Calculated properties

amorphous HfO2 with 6.7 OH/nm², reaction MoO2Cl2 → MoO2Cl* + Cl* at a full inhibitor layer of 3-hexyne (bound by hexyne + H* → C6H11*; 2.5 per nm²), less one molecule per cell,, in-plane cell area 1.19 nm², pressure of the gas 10 Pa by transition-state theory on rev-vdW-DF2//r²SCAN+rVV10 (remark: not checked against measurements; from a constrained structure, not a true saddle; in the adsorbed product the ligand only bridges to the surface; no saddle was found; one patch of a glass that a learned potential made; the product can fall back, so it assumes a further step that takes 1 s; with estimated vibrations) -> log₁₀ of the net reaction rate per surface site (s⁻¹) at 250 °C, side reactions ignored -1.6, log₁₀ of the net reaction rate per surface site (s⁻¹) at 400 °C, side reactions ignored -4.3, log₁₀ of the net reaction rate per surface site (s⁻¹) at 550 °C, side reactions ignored -6.0